{"formula": "gas-phase reaction InBr3(SMe2) → InBr3 + Me2S", "xc": "PBE0-D3(BJ)", "remark": "this method missed its lab check", "bond strength as the dissociation enthalpy at T = 298 K [kJ mol⁻¹]": 106.6, "ΔS of reaction at T = 298 K and p = 1 bar [J/(mol K)]": 154}
{"formula": "In-Ga-Zn oxide (amorphous, 4:2:3 metal atomic ratio)", "case": "O atom (neighbours Ga at 1.81 Å (which has 4 O), Zn at 1.92 Å (4 O), In at 2.23 Å (5 O); 3.45 Å from the defect) at an O vacancy (charge 0; the missing O was bonded to 2 In and 2 Zn; nearest metals In at 1.7 Å, In at 2.2 Å, Zn at 2.2 Å, Zn at 2.6 Å and In at 3.4 Å)", "xc": "r²SCAN with half a core hole", "remark": "such values missed their lab check; a learned potential made the glass", "shift in the O K-edge absorption threshold with respect to the same atom without the defect [eV]": -0.68, "defect-induced shift of the same atom's O K-edge absorption centroid [eV]": 0.37}
{"formula": "gas-phase ion-pair formation e⁻ + HfCl3(NEt2) → HfCl2(NEt2)⁺ (rearranged) + Cl⁻ + e⁻", "xc": "r²SCAN-D4//ωB97X-D3(BJ)", "remark": "not checked against measurements", "thermochemical reaction threshold ΔE(0 K) [eV]": 8.06}
{"formula": "Ru(Me-amd)2(CO)2 adsorbed on Ru(0001) precovered with 10.1 H per nm²", "case": "1.59 nm² cell, Me-amd: N,N'-dimethylacetamidinate", "xc": "RPBE//rev-vdW-DF2", "remark": "the same calculation in rev-vdW-DF2 missed its lab check on clean surfaces; the search may have missed a lower arrangement of the layer", "binding energy to the surface (negative if bound) [eV]": 0.58, "change in adsorption energy relative to the clean surface (positive = weaker binding) [eV]": 0.75}
{"formula": "gas-phase reaction Si(CH3)2(N(CH3)2)2 + cyclo[CH2SiH2CH2SiH2] → Si(CH3)2(N(CH3)2)(CH2SiH2CH2SiH2N(CH3)2)", "case": "second reactant: a molecular model of a carbosilane ring of two Si; surface modeled: a low-k organosilicate", "xc": "ωB97M-V//ωB97X-D3(BJ)", "Eckart tunnelling correction κ for the highest-energy TS at 100 °C": 1, "Eckart tunnelling correction κ for the highest-energy TS at 200 °C": 1, "Eckart tunnelling correction κ for the highest-energy TS at 300 °C": 1, "Eckart tunnelling correction κ for the highest-energy TS at 400 °C": 1}
{"formula": "aqueous reaction H2O2 + H14OSi9 (SMILES O[Si]12[SiH2][SiH]3[SiH2][SiH]([SiH2][SiH]1[SiH2]3)[SiH2]2) → H2O + H14O2Si9 (SMILES O[Si]12O[SiH]3[SiH2][SiH]([SiH2][SiH]([SiH2]3)[SiH2]1)[SiH2]2)", "case": "undissociated molecules at 1 mol/L in pure water, no explicit solvent", "xc": "ωB97M-V/C-PCM//B3LYP-D4", "remark": "checked against only a few measurements", "change in Gibbs energy on reaction at 25 °C [kJ mol⁻¹]": -508.4}
{"formula": "a-HfO2 between two Ti3AlC(001) contacts", "case": "model's 39 Ti atoms bonded to four Al and two C in the electrode in a stack", "xc": "PBEsol on r²SCAN geometries", "remark": "atoms' shifts narrowly missed their lab check; one small model of the interface; the stack's own moments are left out", "mean ΔEB(Ti 2p) (initial state, relative to the electrode-interior mean) [eV]": 0.04, "lowest Ti 2p binding energy shift without final-state screening, with zero at the mean line in the electrode interior [eV]": -0.11, "upper end of the range of initial-state Ti 2p XPS shifts relative to the mean line within the electrode [eV]": 0.19}
{"formula": "C2H2* → CHC* + H* on Al/Rh-terminated RhAl(110)", "xc": "harmonic transition-state theory on r²SCAN+rVV10//rev-vdW-DF2", "remark": "the same calculation in rev-vdW-DF2 missed its lab check on barriers", "log10 of the rate constant of the forward reaction in s⁻¹ at 200 °C": -1.1, "log10 of the rate constant of the forward reaction in s⁻¹ at 300 °C": 1.6, "log10 of the rate constant of the forward reaction in s⁻¹ at 400 °C": 3.5, "log10 of the reverse reaction rate per site in s⁻¹ at unit coverages and 300 °C": 4.0, "log10 of the reactive sticking coefficient at 300 °C": 0.0}
{"formula": "polar orthorhombic (Pca21) Hf0.5Zr0.5O2 with Sc on 6.25% of the cation sites and compensating vacancies on 1.56% of the O sites", "case": "(001) film at +3% biaxial strain, one quasi-random Hf15Zr15Sc2O63 cell, single domain, axis 1 the long one and 3 along the polarization as counted from fluorite", "xc": "LDA", "remark": "not checked against measurements", "piezoelectric charge constant d33,f of a clamped film, perpendicular to the film plane [pm/V]": -6.82}
{"formula": "Pd", "sg": "Fm-3m", "case": "N trapped at a vacancy, N next to 5 Pd, including the vacancy's formation, N taken from N2 gas", "xc": "r²SCAN+rVV10 on rescaled r²SCAN geometries", "remark": "not checked against measurements; run without spin, though r2SCAN would give the crystal moments", "solution energy without ZPE correction [eV]": 2.19, "dissolution energy with r2SCAN zero-point correction [eV]": 2.21}
{"formula": "Si(100)(2×1)-H, one H atop each dimer atom", "case": "etch step (*Si)SiCl3 + HCl(g) → *SiH + SiCl4(g) (HCl breaking the last Si-Si back bond; once the site has reacted with 2 HCl), 1.18 nm² cell", "xc": "transition-state theory on r²SCAN+rVV10", "remark": "this method missed its lab check on barriers; a lower path may exist; other bonds change too", "log10 of the rate of passing over the activation barrier in s⁻¹ per available site, gas reactant at 1 Torr, 25 °C": -31.3, "log10 of the rate of passing over the activation barrier in s⁻¹ per available site, gas reactant at 1 Torr, 250 °C": -16.6, "log10 of the rate of passing over the activation barrier in s⁻¹ per available site, gas reactant at 1 Torr, 600 °C": -8.6, "base-10 logarithm of the forward rate constant in s⁻¹ at 25 °C, with the adsorbed state as the initial state": -24.9, "base-10 logarithm of the forward rate constant in s⁻¹ at 250 °C, with the adsorbed state as the initial state": -9.3}
{"formula": "(111)-oriented bixbyite Y2O3 hydroxylated to 3.1 bridging OH per nm² and then covered with 4.1 adsorbed HF per nm²", "case": "removal of one surface atom as H2O(g), 1.94 nm² cell", "xc": "r²SCAN+rVV10", "remark": "not checked against measurements; an upper bound", "removal energy at the easiest site found, with any ligands taken from the surface [eV]": 1.49}
{"formula": "uncovered (111) face of iridium", "case": "C atom (in C10H8Ru; bonded to 2 C and Ru, and to Ir of the surface; one of 2 alike) of reacted RuCp2 (split into C10H8Ru (on Ir) and 2 × H (on Ir)), coverage 0.98 per nm²", "xc": "r²SCAN ΔSCF on r²SCAN+rVV10 geometries", "remark": "its lab check passed, but had no case like this; other products may be lower", "binding energy of the C 1s photoemission line (zero at the Fermi level, calibrated using one measured line) [eV]": 284.28}
{"formula": "Sb-doped 3C-SiC (F-43m) with 3.12% of the Si sites substituted (1.5×10²¹ cm⁻³)", "case": "periodic array of neutral dopants, at the undoped r2SCAN lattice, no spin-orbit coupling", "xc": "r2SCAN", "remark": "the same calculation in HSE06 missed its lab check", "optical mass m_opt of the unperturbed host bands filled to the same electron concentration [m_0]": 0.372, "ħω_p (unscreened, undoped host in the RBA, equal electron density) [eV]": 2.37}
{"formula": "amorphous InGaZnO4 of low density (5.24 g/cm³)", "case": "O atom (bonded to 2 Ga and 1 Zn; 3.52 Å from the defect) at an O vacancy holding one H (charge -1; as H on metal; the missing O was bonded to 1 In and 2 Zn; nearest metals Zn at 1.9 Å, In at 2.4 Å, Zn at 2.8 Å, Ga at 3.2 Å and Ga at 3.4 Å)", "xc": "LAK on r²SCAN geometries", "remark": "such values missed their lab check; a learned potential made the glass; metals trap two of the electrons, and in HSE06 such forms are almost never as stable as charge +1", "C_Q (e²qQ/h) of ¹⁷O [MHz]": 3.73}
{"formula": "manganese cluster (n = 5) on a bare TaN(100) substrate in the distorted cubic phase", "case": "lowest heaped or upright form", "xc": "PBEsol", "remark": "a soft, vacancy-free slab, unlike the real crystal", "shortest Mn-Mn internuclear distance in the cluster [Å]": 2.37, "d_min(N_surf) [Å]": 1.91, "net Bader charge of the cluster [e]": 0.60, "net spin magnetisation of the cluster by Hirshfeld partitioning [Bohr magnetons]": 9.1, "metal–support adhesion energy of the whole cluster, with the free cluster held in its adsorbed shape (positive if bound) [eV]": 9.48}
{"formula": "cleavage of the RhH–O bond in gas-phase Rh(O)H", "xc": "r²SCAN-D4//ωB97X-D3(BJ)", "remark": "not checked against measurements", "bond dissociation energy at 0 K [eV]": 4.16}
{"formula": "fourth transition state in the aqueous cleavage of the Si-O bond of Si(OH)3-OGa(OH)2(H2O) (a cluster model of a silicate of Ga) by HF with H3O⁺", "case": "3 further explicit waters, etchant at 1 mol/L, its parts already together, associative path; at this point: H transfer", "xc": "B3LYP-D4/C-PCM", "Si–O(leaving group) distance [Å]": 1.821, "imaginary frequency (absolute value) [cm^-1]": 546}
{"formula": "cubic InAs", "sg": "F-43m", "case": "substitutional Cl impurity at the As site, charge +2, no free-carrier scattering, 1e20 defects/cm³", "xc": "PBEsol (partly with r²SCAN force constants) + T-matrix and Boltzmann transport", "remark": "the same calculation in r2SCAN missed its lab check on dopants that give free carriers; the defect's scattering is probably a little low; the host's gap nearly or wholly closes in this functional", "thermal conductivity (lattice part, 200 K) [W/mK]": 14.4, "thermal conductivity (lattice part, 400 K) [W/mK]": 8.14, "thermal conductivity (lattice part, 600 K) [W/mK]": 5.60}
{"formula": "(101) surface of α-cristobalite SiO2 with a single-silanol density of 4.9 nm⁻²", "case": "W atom (in C8H19N2OW; bonded to 2 N and O, and to O of the surface) of the adsorbed product of the step O-W(NtBu)2(NMe2)* + H2O → O-W(NtBu)2(OH)* + HNMe2 (earlier: W(NtBu)2(NMe2)2 binds at O-H and loses NMe2 as HNMe2), coverage 0.61 per nm²", "xc": "r²SCAN+rVV10", "remark": "the product may have lower forms", "d_min(W–N) [Å]": 1.75, "largest bond length d(W–N) [Å]": 1.76, "bond distance R(W–O) [Å]": 1.92, "distance from adsorbate W to the bonded surface O atom [Å]": 1.89, "height relative to the topmost heavy atom of the surface before adsorption [Å]": 1.4}
{"formula": "alpha-Al2O3", "sg": "R-3c", "case": "N on O's site next to a vacancy of O, charge +1, atom: Al with 4 O at 1.78 to 2.00 Å and 1 N at 1.87 Å, 1.9 Å from the defect", "xc": "PBEsol ΔSCF on r²SCAN geometries", "remark": "such values missed their lab check, which had only other elements", "Al 2p core-level shift relative to the perfect crystal [eV]": -0.11}
{"formula": "aqueous-phase Si–O bond scission by H3PO4 + H3O⁺ in the SiO2 model cluster Si(OH)2F-OSiH3", "case": "3 further explicit waters, etchant at 1 mol/L, its parts already together, associative path", "xc": "LC-ωPBE-D3(BJ)/SMD//B3LYP-D4", "remark": "this method missed its lab check", "maximum Gibbs energy rise from the reactants or any minimum to a later transition state at 25 °C [kJ mol⁻¹]": 59.7, "per-bond log10 TST rate (rate in s⁻¹) for 1 M preassociated etchant at T = 25 °C": 2.3}
{"formula": "4H-SiC", "case": "diffusion of the O_C-v_C complex, path: the lowest for long-range travel within one plane, charge +2", "xc": "r2SCAN", "remark": "not checked against measurements", "migration barrier Em [eV]": 4.14}
{"formula": "the gas-phase ion-pair formation e⁻ + ZrF(OH) → Zr(OH)⁺ + F⁻ + e⁻", "xc": "r²SCAN-D4//ωB97X-D3(BJ)", "remark": "not checked against measurements; a ground state's spin is unsure", "thermochemical reaction threshold ΔE(0 K) [eV]": 9.58}
{"formula": "SiO2 on diamond(111)", "case": "C atom (bonded to 1 H at 1.08 Å and 3 C at 1.52 to 1.53 Å; 0.8 Å into the diamond from the interface) in a stack", "xc": "HSE06", "remark": "one small model of the interface", "IAO partial charge on C in the ground state [e]": -0.16}
{"formula": "amorphous Si3N4 with 4.3 F and 4.3 NH per nm²", "case": "etch step (*N)2SiF2 + HF(g) → (*N)SiF3 + *NH (HF breaking the Si-N back bond; once the site has reacted with 1 HF), at the Si that starts bonded to F at 1.58, F at 1.58, N at 1.72 and N at 1.74 Å, whose 1.72 Å bond breaks, 1.16 nm² cell", "xc": "r²SCAN+rVV10", "remark": "one patch of a glass that a learned potential made; one site of one small amorphous model; the surface is metastable, as it has a lower form", "barrier ZPE correction (referenced to the adsorbed initial state) [eV]": -0.07, "change in zero-point energy from the separated reactants to the transition state [eV]": 0.00, "ΔZPE for reactant adsorption [eV]": 0.07}
{"formula": "interstitial hydrogen in amorphous indium gallium zinc oxide (In:Ga:Zn = 2:3:1)", "case": "mean over samples", "xc": "DD-PBE0", "remark": "a learned potential made the glass; not checked against measurements", "+1/-1 charge-state transition level measured downward from the CBM (each charge at its preferred site, non-hydride configurations excluded at -1) [eV]": -0.37}
{"formula": "amorphous solid ZrSi2", "case": "melt-quenched, atoms at rest", "xc": "r²SCAN + Kubo-Greenwood on PBEsol geometries", "remark": "this method missed its lab check on glasses; such Si-rich glasses come out far too low; a learned potential made the glass", "electrical resistivity in the T → 0 limit [μΩ cm]": 160}
{"formula": "aqueous-phase conversion of [Y(H2O)8]³⁺ to [YF(H2O)7]²⁺ by coordination of F⁻ and loss of H2O", "xc": "ωB97M-V/SMD//B3LYP-D4 with 12 explicit outer waters plus a DLPNO-CCSD(T) correction found without them", "remark": "the same calculation in ωB97M-V/SMD missed its lab check; the method's mean absolute error on like measurements is 2.3 log units", "log₁₀ K_bind (25 °C)": 6.5}
{"formula": "step in which adsorbed CH3CH(CH3)NCHCNC(CH2)CH3 and adsorbed O react to give adsorbed CH3CH(CH3)NCHCNC(CH2)CH2 and adsorbed OH on Ni(111)", "xc": "optB88-vdW//rev-vdW-DF2", "remark": "not checked against measurements", "reaction energy at infinite separation of the adsorbed species [eV]": 0.07}
{"formula": "reaction Ti(N(CH3)2)3(Cp)* → Ti(cyclo[CCHCHCHCH])(N(CH3)2)3* + H* on Al-terminated Al3Ti(110)", "xc": "harmonic transition-state theory on r²SCAN+rVV10//rev-vdW-DF2", "remark": "the same calculation in rev-vdW-DF2 missed its lab check on barriers", "log10 of the rate constant of the forward reaction in s⁻¹ at 200 °C": 2.2, "log10 of the rate constant of the forward reaction in s⁻¹ at 300 °C": 4.0, "log10 of the rate constant of the forward reaction in s⁻¹ at 400 °C": 5.3, "log10 of the reverse reaction rate per site in s⁻¹ at unit coverages and 300 °C": 3.4, "log10 of the reactive sticking coefficient at 300 °C": -6.5}
{"formula": "bare Co(0001)", "case": "acetylacetone (enol) adsorbed, 0.84 nm² cell", "xc": "rev-vdW-DF2//r²SCAN+rVV10", "remark": "this method missed its lab check on desorption", "molecular ΔE_ads (negative for binding) [eV]": -1.01}